First-principles data

compound; symmetry; case; method; remark; result
Li2TlAlSe4; I-4; neutral Li vacancy (site 1 of 2), 32-atom cell, from the pure elements; SOGGA; doubtful: it includes the strain energy of another functional's geometry; energy of formation 3.30 eV
FeCN2; No. 194; (11-20) surface, 7.6 Å thick layer; HSE06; "not the ground state; doubtful"; electron affinity χ 3.12 eV
PdAgCu4Sn2; No. 6; neutral tin vacancy (site 2 of 2), 32 atoms/cell; r2SCAN; -; "mean outward relaxation of the nearest neighbours around the defect -0.072 Å; largest host-atom relaxation distance 0.211 Å"
Ag2ZnGeS4; Pmn21; (010) surface, 13.9 Å film; HSE06; -; electron affinity χ 3.78 eV
Ti2InN; P63/mmc; Co substituting for Ti, 1 in 16; HSE06; -; "density of states within about 0.4 eV of the Fermi energy 0.325 states/eV per atom; spin polarization ratio near the Fermi energy 2.62 %; net μ_spin per cell 3.554 μB; maximum site-projected spin moment 1.973 μB"
In3GaAs2Sb2; No. 38; -; r2SCAN; -; "G_VRH 26.72 GPa; E_VRH 68.27 GPa; Voigt-Reuss-Hill Poisson ratio ν_VRH 0.278; empirically predicted hardness H_V 4.034 GPa; longitudinal sound speed in the polycrystalline material 3.961 km s⁻¹; polycrystalline shear wave velocity 2.197 km s⁻¹"
Pt2Cu13; No. 2; (010) surface, 10.7 Å thick layer; r2SCAN+SOC; -; vacuum work function 4.65 eV
Ti3Zn2O; No. 213; (001) surface, 8.4 Å thick layer; r2SCAN; -; calculated band gap 0.00 eV
Fe2Co3; I4/mmm; Cu substituting for Co (8-fold site), 1 in 15; PBEsol; -; substitution energy E_sub 0.62 eV
BaNiSn; No. 198; (001) surface, 13.7 Å thick layer; r2SCAN; -; "⟨d_NN⟩ 2.634 Å; distance between the top and bottom atomic planes of the slab 12.01 Å; closest atom–atom distance 2.416 Å"
Ta3Mo; Pmma; (100) surface, 9.2 Å film; HSE06; -; vacuum work function 4.86 eV
KMgAgSe2; No. 12; zinc atom occupying a magnesium lattice site, substitution level 1/6; HSE06; -; "calculated widest band gap in the vicinity of the Fermi level 2.589 eV; calculated energy of the lowest unoccupied state relative to the highest occupied state 2.589 eV"